{"formula": "Cu1 In4 Y5", "sg": "P4/mmm, #123", "xc": "r²SCAN", "yttrium 4d occupation number per atom": 2.1, "Y 4d-band center vs. EF (occupied states) [eV]": -1.95, "copper 3d occupation number per atom": 9.7, "Cu 3d-band center vs. EF (occupied states) [eV]": -3.14, "indium 5s occupation number per atom": 1.2, "In 5s-band center vs. EF (occupied states) [eV]": -5.83}
{"formula": "Ge1 La2 Rh4 Si3", "sg": "P-4m2, #115", "xc": "r²SCAN", "lanthanum 5d occupation number per atom": 2.2, "La 5d-band center vs. EF (occupied states) [eV]": -2.85, "lanthanum 4f occupation number per atom": 0.2, "La 4f-band center vs. EF (occupied states) [eV]": -2.03, "rhodium 4d occupation number per atom": 8.4, "Rh 4d-band center vs. EF (occupied states) [eV]": -3.02}
{"formula": "Cs1 F6 Tl3", "sg": "P2₁/c, #14", "xc": "r²SCAN", "cesium 5p occupation number per atom": 5.9, "occupied Cs 5p band centre relative to the VBM [eV]": -6.07, "thallium 6s occupation number per atom": 1.4, "occupied Tl 6s band centre relative to the VBM [eV]": -2.55, "thallium 6p occupation number per atom": 0.5, "occupied Tl 6p band centre relative to the VBM [eV]": -2.96}
{"formula": "As1 C2 Ge1 Mn4", "sg": "P-6m2, #187", "xc": "r²SCAN", "carbon 2p occupation number per atom": 3.5, "C 2p-band center vs. EF (occupied states) [eV]": -5.22, "arsenic 4s occupation number per atom": 1.7, "As 4s-band center vs. EF (occupied states) [eV]": -12.25, "arsenic 4p occupation number per atom": 3.7, "As 4p-band center vs. EF (occupied states) [eV]": -4.79}